When orthorhombic CrNb$_3$V$_2$ [Cmmm, #65] (+3.6% (001) biaxial strain) is calculated with HSEsol, the wavenumber of the lowest-lying optical phonon at the Brillouin zone centre (negative if imaginary) is 108.7 cm⁻¹. We ran GGA-PBEsol on monoclinic Al$_2$As$_3$In$_6$N$_5$ [Cm, #8] and found that its wavenumber of the lowest-lying optical phonon at the Brillouin zone centre (negative if imaginary) is 40.59 cm⁻¹. We ran r²SCAN on trigonal Ni$_3$Si$_3$Ti$_2$Zr [P3m1, #156] (+3% (0001) biaxial strain) and found that its wavenumber of the lowest-lying optical phonon at the Brillouin zone centre (negative if imaginary) is 115.1 cm⁻¹. We ran HSE on cubic perovskite BaRuO3 [Pm-3m] (remark: doubtful) and found that its wavenumber of the lowest-lying optical phonon at the Brillouin zone centre (negative if imaginary) is 144.9 cm⁻¹.